DFT results

amorphous GeS$_2$ with one added W atom, for q = +2, averaged over cells with only the lowest-energy site of each counted by r2SCAN meta-GGA (remark: this method missed its lab check; a learned potential made the glass; the guest binds to a flaw of the glass in some cells) → distance between W and the closest atom 2.15 Å